Calculated properties

crystal  system  functional  remark  infrared intensity gained (per cell, as that of one line of the same height) [km/mol]
clean Si(111)-2×2 with adatoms  gain peak (mostly the scissor of PH2 bonded to Si) in the infrared difference spectrum (after less before, reacting groups only, field normal to the surface, 20 cm-1 line width) of the step PH3(g) → PH2* + H* (at an adatom and the nearest rest atom (bare Si and bare Si)), 1.5 nm² surface cell  r2SCAN+rVV10  not checked against measurements; this method's intensities are noisy on Si and Ge, and weak ones by twofold or more; the product may have lower forms  1.7
SiO2 (amorphous, surface OH: 4.1 nm⁻²)  gain peak (mostly the O-H stretch of weakly hydrogen-bonded OH bonded to Si) in the infrared difference spectrum (after less before, reacting groups only, field normal to the surface, 20 cm-1 line width) of the step O-H* + SiCl4 → O-SiCl3* + HCl, 1.5 nm² surface cell  r2SCAN+rVV10  not checked against measurements; one small patch, and a learned potential made the glass; the product may have lower forms  10